Calculations on bis(tert-butylimido)bis(dimethylamido)molybdenum adsorbed on a full inhibitor layer of butylphosphonic acid (bound by BuPO3H2 + OH* → PC4H10O3* + H2O; 5.4 per nm²) on amorphous Al2O3 surface bearing 7.2 OH groups per nm² (1.11 nm² periodic slab model) with transition-state theory on rev-vdW-DF2//r2SCAN+rVV10 (remark: not checked against measurements; crowded by its periodic images; one patch of a glass that a learned potential made; the reference layer relaxed to a lower form; the slab has a lower form; with estimated vibrations) yield a log10 k_des (k_des in s⁻¹) for desorption of the intact molecule at 150 °C of 12.5.

With optB88-vdW//rev-vdW-DF2, we obtain for the AlH(acetylacetonato) adsorbate on Al/Ir-terminated IrAl(110) (acac: acetylacetonate) (remark: the same calculation in rev-vdW-DF2 missed its lab check; a bond is so stretched that an adsorbate may be little more than its pieces) a formation energy ΔEf with respect to solid aluminum and gaseous CH4, H2O and H2 of 0.76 eV.

Calculations on an arsenic-on-silicon substitution neighboring an oxygen interstitial in 4H-silicon carbide (P63mc) (4H polytype, charge 0, spin 1/2, on the quasi-cubic site of Si, about C1 symmetry, nucleus: C with 4 Si at 1.88 to 1.90 Å, 3.6 Å from the atom with the most spin) with PBEsol on HSE06 geometries (remark: this charge is never the stable one; probably depends on the cell's size) yield an A_iso(¹³C) of 32.6 MHz, a ¹³C anisotropic hyperfine parameter b (A∥ = a + 2b) of 0.23 MHz and an integrated spin magnetization in the atom's Voronoi volume of 0.007 electrons.

With B2GP-PLYP-D3(BJ)//ωB97X-D3(BJ), we obtain for gaseous ZnHBr (name: bromohydridozinc) (remark: not checked against measurements) a vertical ionization energy of 10.65 eV, an adiabatic ionisation potential (AIP) of 10.47 eV, an adiabatic electron affinity (AEA) of 0.32 eV and an anion VDE of 1.40 eV.